Simulation summary

According to HSE06, ordered In0.5Ga0.5S (I4/mcm) has a density of states N(E) averaged over approximately EF ± 0.4 eV of 0.074 states/eV per atom. At the r2SCAN level, RbLuO2 (P63/mmc) shows an E_f of -3.0 eV/atom. According to PBEsol, a neutral Zr vacancy in ZrTiN (C2/m) (36-atom cell) has a density of states N(E) averaged over approximately EF ± 0.4 eV of 0.745 states/eV per atom. At the PBEsol level, the (010) surface of Ta3O7F (Cmmm) (10.7 Å film) shows a surface energy of 1.2 J/m2. At the r²SCAN+SOC level, the (10-10) surface of Al2AgAu2Ca (P-3m1) (7.7 Å film) shows a work function φ of 4.2 eV. According to r2SCAN, the (110) surface of ZnRu2Y3 (P4/mmm) (9.6 Å film) has a ⟨dNN⟩ of 2.852 Å, a film thickness measured between the outermost atomic centers of 7.423 Å and a closest atom–atom distance of 2.716 Å. At the AM05 level, Cu substituting for Rh in Ru5Rh2Al7 (P2/m) (1 in 4) (remark: doubtful: it includes the strain energy of another functional's geometry) shows a substitutional energy of 1.1 eV. According to PBEsol, P substituting for S in Cd3STe2 (Imm2) (1 in 5) has a substitutional energy of 1.9 eV. According to SevenNet-0 (machine-learned potential), KCs2I3 (P-3m1) has an average volume per atom of 55 Å³/atom. At the HSE06 level, the point defect S(O) in ScBa2AsO6 (Fm-3m) (1 in 24) shows a calculated largest gap near EF of 3.656 eV and a calculated HOMO-LUMO energy gap ΔEHL of 3.656 eV. At the HSE12s level, Sr4Ti2MoRuO12 (I4/mmm) shows an average volume per atom of 12 Å³/atom. At the HSE06 level, the (100) surface of K3InBr4 (I4/mmm) (16.3 Å film) shows a ⟨dNN⟩ of 3.283 Å, a film thickness measured between the outermost atomic centers of 13.36 Å and a closest atom–atom distance of 3.165 Å. According to r2SCAN, the (100) surface of Cu2MgGeSe4 (I-42m) (14.3 Å film) has a surface energy of 0.8 J/m2. According to HSE06, the (001) surface of TaTiSb (I4/mmm) (7.1 Å film) has a density of states N(E) averaged over approximately EF ± 0.2 eV of 0.444 states/eV per atom. According to HSE06+BSE, a nanosheet of Te2Se (R3m) (1 layer) has a ground-state direct-exciton binding energy of 0.251 eV and a lowest dipole-allowed exciton energy of 1.310 eV. At the HSE06 level, the point defect Hf(Al) in orthorhombic perovskite AlScO3 (1 in 8) shows a calculated largest gap near EF of 4.944 eV, a calculated HOMO-LUMO energy gap ΔEHL of 1.122 eV and a total spin magnetic moment of the cell of 1 μB. At the r2SCAN level, Ir3Cr (P63/mmc) shows an aggregate shear-wave velocity VS of 3.028 km s⁻¹ and an elastic-constant Debye temperature TD of 419.1 K. At the r2SCAN level, the (100) surface of Cu2CaP2 (P4/nmm) (4.0 Å film) shows a calculated E_gap of 0.0 eV. According to r²SCAN+D3(BJ), TaHf2TiSe8 (P2/m) has an average volume per atom of 24 Å³/atom. At the r2SCAN level, the (010) surface of Y2CaTe3 (Immm) (12.2 Å film) shows a work function φ of 2.8 eV. According to PBEsol+DMFT, GaNi2Sc (Fm-3m) has a maximum dynamically screened moment of a d shell in the paramagnetic state of 0.081 μB, a maximum instantaneous local moment of a d shell of 1.001 μB and a quasiparticle mass enhancement of 1.266. According to PBEsol, the point defect Cd(Al) (site 1 of 3) in Al4In3MgSr2 (P-4m2) (1 in 16) has a density of states N(E) averaged over approximately EF ± 0.4 eV of 0.289 states/eV per atom. At the TM level, VTeSe4 (P-1) shows a density of states N(E) averaged over approximately EF ± 0.4 eV of 0.411 states/eV per atom. At the PBEsol level, Mg3CdF8 (Cmmm) shows a cell length a of 6.685 Å, a lattice parameter b of 6.769 Å and a cell length c of 6.350 Å. According to PBEsol, SnIn2ZnN4 (Pmm2) has a ρ of 6.716 g/cm3, a ⟨dNN⟩ of 2.067 Å, a cell length a of 3.456 Å, a lattice parameter b of 6.924 Å, a cell length c of 4.853 Å and an average distance d_avg from In to the 4 nearest atoms of 2.157 Å. According to r²SCAN+SOC, the (010) surface of InPt2Ba2 (C2/c) (12.4 Å film) has a density of states N(E) averaged over approximately EF ± 0.2 eV of 0.508 states/eV per atom. At the LDA level, the (100) surface of SrZn2AlSi (I4mm) (6.4 Å film) shows a work function φ of 3.3 eV. According to HSE06, La2S3 (C2/m) has a calculated largest gap near EF of 2.992 eV and a calculated HOMO-LUMO energy gap ΔEHL of 2.992 eV. In experiments on La2S3 (phase not stated), the band gap is 2.91 eV. At the r2SCAN level, TlHgCl3 (Pnma) shows an average volume per atom of 29 Å³/atom. At the HSE06 level, the (100) surface of MgIrP (Pnma) (6.4 Å film) (remark: doubtful: it includes the strain energy of another functional's geometry) shows a surface energy of 1.3 J/m2. At the r²SCAN+rVV10 level, a nanosheet of CdI2-type CoBr2 (1 layer) shows an electron affinity (EA) of 5.1 eV. At the HSE06 level, the (100) surface of Cu2Ag7 (C2/m) (13.0 Å film) shows a calculated E_gap of 0.0 eV.